First-principles data

Q: What does r²SCAN give for substitutional Ti on the Si site at a pure-edge threading dislocation (b = a) in SiC (P6_3mc) (4H polytype, Burgers vector 1/3⟨11-20⟩, line along [0001], glide plane (1-100), lowest core structure found, one defect per 10.1 Å of line) (remark: not checked against measurements)?
A: The (0/-1) transition level above the bulk valence band maximum for the defect at the dislocation core is 1.29 eV.

Task: estimate the r²SCAN result for Cu on In's site at the perfect screw dislocation in InP (F-43m) (Burgers vector 1/2⟨110⟩, line along ⟨110⟩, core structure: glide set, reconstructed with a double period, one defect per 16.7 Å of line) (remark: not checked against measurements).
Answer: bulk defect level (0/-1) above Ev 0.20 eV and bulk defect level (-1/-2) above Ev 0.51 eV